Compound	System	Functional	Remark	Result
Ge(111) with a monolayer of H (one on each outermost Ge atom)	etch step (*Ge)3GeH + HBr(g) → (*Ge)2GeHBr + *GeH (HBr breaking the Ge-Ge back bond), 1.25 nm² cell	HSE06-D3(BJ)//r2SCAN+rVV10	r2SCAN+rVV10 missed its lab check on barriers	activation barrier (from the adsorbed state) 1.67 eV; transition-state energy (relative to the separated reactants) 1.46 eV; reverse barrier 1.29 eV; overall barrier (largest rise from any state to a later one) 1.67 eV
hydroxylated monoclinic ZrO2(-111) with 4.5 bridging OH/nm²	reaction O-H* + Hf(NEtMe)4 → O-Hf(NEtMe)3* + HNEtMe (first ligand exchange), 1.33 nm² cell	rev-vdW-DF2//r2SCAN+rVV10	r2SCAN+rVV10 missed its lab check on barriers; crowded by its periodic images	activation barrier (from the adsorbed state) 0.22 eV; transition-state energy (relative to the separated reactants) -1.50 eV; reverse barrier (from the adsorbed products) 0.90 eV
amorphous InGaZnO4 surface with an OH density of 6.9 nm⁻²	etch step HF(g) → F (on 1 In) + H (on 1 O) (HF splitting its H-F bond, starting over Zn and O), 1.16 nm² cell	ωB97M-V//r2SCAN+rVV10	not checked against measurements; one patch of a glass that a learned potential made; the surface is metastable, as it has a lower form	activation barrier (from the adsorbed state) 0.22 eV; transition-state energy (relative to the separated reactants) -0.53 eV; reverse barrier 0.19 eV
Si0.5Ge0.5(100)-(2×1), with one F on each dimer atom	etch step (*Ge)SiF3 + HF(g) → *GeH + SiF4(g) (HF breaking the last Si-Ge back bond; once the site has reacted with 2 F2), at a site where one Si atom starts bonded to F at 1.56, F at 1.59, F at 1.59, Ge at 2.36 Å, 1.22 nm² cell	HSE06-D3(BJ)//r2SCAN+rVV10	r2SCAN+rVV10 missed its lab check on barriers; a higher saddle may lie on the way; one random arrangement of the alloy; other bonds change too; the saddle covers only a later part of the step	activation barrier (from the start of the path) 1.54 eV; transition-state energy (relative to the separated reactants) 0.50 eV
amorphous Si3N4 with 4.3 NH2 and 4.3 NH per nm²	reaction NH2* + CF3C2H4SH → C3H4F3S* + NH3, 1.16 nm² cell	HSE06-D3(BJ)//r2SCAN+rVV10	r2SCAN+rVV10 missed its lab check on barriers; its edge-sharing tetrahedra may be unusually reactive; one patch of a glass that a learned potential made; the slab has a lower form	activation barrier (from the adsorbed state) 0.92 eV; transition-state energy (relative to the separated reactants) 0.06 eV
Si(100)-(2×1), with one H on each dimer atom	reaction Si-H* + HfCl4 → Si-Cl* + HfHCl3 (ligand's swap with surface hydrogen), 1.18 nm² cell	r2SCAN+rVV10	not checked against measurements	activation barrier (from the adsorbed state) 1.15 eV; transition-state energy (relative to the separated reactants) 0.71 eV; reverse barrier (from the adsorbed products) 0.20 eV; overall barrier (largest rise from any state to a later one, desorption included) 1.65 eV
amorphous Al2O3 surface with an OH density of 7.2 nm⁻²	reaction InCp → In* + C5H5* (InCp = (cyclopentadienyl)indium), 1.11 nm² cell	ωB97M-V//r2SCAN+rVV10	r2SCAN+rVV10 missed its lab check on barriers; a higher saddle may lie on the way; one patch of a glass that a learned potential made; other bonds change too; the adsorbed molecule has a nearly broken bond; the slab has a lower form	activation barrier (from the adsorbed state) 0.93 eV
otherwise clean GaAs(001)-β2(2×4)	reaction C2H5* → H* + C2H4(g) (β-hydride elimination; the group's β H atom goes to a surface Ga atom that is bonded to its site) at the two atoms of one dimer (As-C2H5 and bare As), the dimer is a top one, 2.55 nm² cell	rev-vdW-DF2//r2SCAN+rVV10	not checked against measurements; the saddle covers only part of the step	activation barrier 1.69 eV; reverse barrier (from an intermediate) 0.36 eV
bare RuAl(110)	etch step HF(g) → F (on 1 Al) + H (on 1 Al and 2 Ru) (HF breaking its H-F bond), 1.00 nm² cell	rev-vdW-DF2//r2SCAN+rVV10	not checked against measurements; its electronic state is in doubt; r2SCAN+rVV10's magnetism here may be an artefact	activation barrier (from the adsorbed state) 0.19 eV; transition-state energy (relative to the separated reactants) -0.06 eV; reverse barrier 1.43 eV
amorphous WO3 with 4.1 OH per nm² (a model of tungsten's native oxide)	reaction Hf(OiPr)4 → Hf(OiPr)3* + OiPr* (Hf(OiPr)4 = tetraisopropoxohafnium), 1.46 nm² cell	optB88-vdW//r2SCAN+rVV10	r2SCAN+rVV10 missed its lab check on barriers; one patch of a glass that a learned potential made	activation barrier (from the adsorbed state) 0.80 eV; transition-state energy (relative to the separated reactants) -1.74 eV
H12Si108 model of a-Si:H with 10% H	reaction Si-Si + HF → Si-F + H-Si of one molecule with one Si-Si bond, at one 2.45 Å bond picked for a low transition state, with the attacked Si bonded to 4 Si, and the leaving Si to 4 Si at angles of 102°, 114° and 118° to the bond	PBE0-D3(BJ) on r2SCAN+rVV10 geometries	barely checked against measurements; a learned potential made the glass; other bonds change too; probably about 0.2 eV too low, to judge by coupled cluster on molecules; the highest of 4 saddles; a higher saddle may lie on the way	activation barrier (from the molecule's lowest state beside the bond) 0.92 eV
amorphous SiBCN with 8 at.% H (Si28B24N54C8H10 model)	reaction Si-N + HF → Si-F + H-N of one molecule with one Si-N bond, at the bond with the lowest transition state found	r2SCAN+rVV10	barely checked against measurements; the glass is a bond-switching model; this glass's gap and easiest reactions may be those of defects; probably about 0.2 eV too low, to judge by coupled cluster on molecules; the molecule may have easier ways to react; the attacked bond doesn't fully break	activation barrier (from the molecule's lowest state beside the bond) 0.17 eV
amorphous SiO2 surface with an OH density of 4.1 nm⁻²	reaction C5H13O2Si* + H2O → C5H14O3Si + H* at a full inhibitor layer of trimethoxy(propyl)silane (bound by Si(nPr)(OMe)3 + H* → SiC5H13O2* + CH4O; 2.8 per nm²), 1.45 nm² cell	ωB97M-V//r2SCAN+rVV10	r2SCAN+rVV10 missed its lab check on layers' densities and losses; one patch of a glass that a learned potential made; the slab has a lower form	activation barrier (from the adsorbed state) 1.46 eV; transition-state energy (relative to the separated reactants) 1.05 eV; reaction energy (from the separated reactants to the adsorbed products) 0.23 eV; reaction energy (from the separated reactants to the separated products) 1.17 eV; desorption energy of the gaseous product 0.94 eV
pristine NiAl(110)	reaction Hf(NMe2)4 → Hf(NMe2)3* + NMe2* (Hf(NMe2)4 = tetrakis(dimethylamido)hafnium), 0.92 nm² cell	RPBE//r2SCAN+rVV10	r2SCAN+rVV10 missed its lab check on barriers; crowded by its periodic images; the saddle may be that of another motion	activation barrier (from the adsorbed state) 0.79 eV; transition-state energy (relative to the separated reactants) 1.30 eV
clean MgO(100)	etch step Br2(g) → Br (on 1 Mg) + Br (on 1 O) (Br2 breaking its Br-Br bond), 1.41 nm² cell	rev-vdW-DF2//r2SCAN+rVV10	not checked against measurements	activation barrier (from the adsorbed state) 1.13 eV; transition-state energy (relative to the separated reactants) 0.29 eV; overall barrier (largest rise from any state to a later one) 1.17 eV
otherwise H-terminated 4H-SiC(000-1) with bilayer steps	reaction SiH2Cl* + H* → SiH2* + HCl(g) (elimination from an adsorbed fragment; the group's Cl leaves with the other site's H, and its Si atom bonds to that site) at two neighbouring atoms of a step's edge (Si-SiH2Cl and Si-H), 2.62 nm² cell	rev-vdW-DF2//r2SCAN+rVV10	not checked against measurements	activation barrier 2.42 eV; reverse barrier (from the adsorbed products) 0.42 eV
amorphous Ta2O5	reaction Ta-O + NH3 → Ta-NH2 + H-O of one molecule with one Ta-O bond, at the bond with the lowest transition state found	rev-vdW-DF2 on r2SCAN+rVV10 geometries	barely checked against measurements; a learned potential made the glass; probably about 0.2 eV too low, to judge by coupled cluster on molecules; the search is unsure in glasses with a metal; the attacked bond doesn't fully break; a higher saddle may lie on the way	activation barrier (from the molecule's lowest state beside the bond) 0.68 eV
amorphous TiO2 surface with an OH density of 4.1 nm⁻²	reaction O-H* + Ru(cymene)(chd) → O-Ru(chd)(cymene·H)* (Ru(cymene)(chd) = (1,3-cyclohexadiene)(p-cymene)ruthenium), 1.46 nm² cell	r2SCAN+rVV10	this method missed its lab check on barriers; a lower path may exist; one patch of a glass that a learned potential made	activation barrier (from the adsorbed state) 1.55 eV; transition-state energy (relative to the separated reactants) 0.26 eV
pristine TiN(100)	reaction iPrOH → C3H7O* + H* (by C-H scission, with the H going to the surface's N; iPrOH = isopropanol), 1.16 nm² cell	rev-vdW-DF2//r2SCAN+rVV10	r2SCAN+rVV10 missed its lab check on barriers; its electronic state is in doubt	activation barrier (from the adsorbed state) 1.28 eV; transition-state energy (relative to the separated reactants) 0.46 eV
H-precovered GaN(000-1)	reaction GaCH3(g) + H* → GaH(CH3)* (insertion in a surface bond) at a surface N atom, H on three top atoms in four, 1.05 nm² cell	r2SCAN+rVV10	not checked against measurements	activation barrier (from the adsorbed state) 1.09 eV; transition-state energy (relative to the separated reactants) -0.26 eV; reverse barrier 1.34 eV
otherwise clean Si(001)-2×1 with one As atom replacing the atom at the nearest equivalent top site not bonded to the site	reaction Cl* + H* → HCl(g) (recombinative desorption) at the two atoms of one dimer (Si-Cl and Si-H), 2.36 nm² cell	r2SCAN+rVV10	this method missed its lab check on barriers; the saddle may be that of another motion	activation barrier 2.79 eV; reverse barrier (from the adsorbed products) 0.06 eV; overall barrier (largest rise from any state to a later one, desorption included) 2.96 eV
clean tungsten (110) surface	reaction Si(nBu)(OH)3 → C4H11O3Si* + H* (by O-H scission; Si(nBu)(OH)3 = butyltrihydroxysilane), 1.13 nm² cell	RPBE//r2SCAN+rVV10	r2SCAN+rVV10 missed its lab check on barriers; the adsorbed molecule has a nearly broken bond	activation barrier (from the adsorbed state) 0.35 eV
adsorbate-free Ru(0001)	reaction SiCl4 → SiCl3* + Cl* (dissociative adsorption), 1.01 nm² cell	RPBE//r2SCAN+rVV10	r2SCAN+rVV10 missed its lab check on barriers	activation barrier (from the adsorbed state) 0.35 eV; transition-state energy (relative to the separated reactants) 1.15 eV; overall barrier (largest rise from any state to a later one) 1.15 eV
borophosphosilicate glass (BPSG) with 3 B and 2 P atoms per 14 Si atoms (Si28B6P4O75 cell)	reaction Si-O + H2O → Si-OH + H-O of one molecule with one Si-O bond, at one 1.61 Å bond picked as typical, with the attacked Si bonded to 4 O, and the leaving O to 2 Si at an angle of 144° to the bond	PBE0-D3(BJ) on r2SCAN+rVV10 geometries	barely checked against measurements; the glass is a bond-switching model; other bonds change too; probably about 0.2 eV too low, to judge by coupled cluster on molecules; includes the molecule's move from another atom, where it may react more easily	activation barrier (from the molecule's lowest state beside the bond) 2.19 eV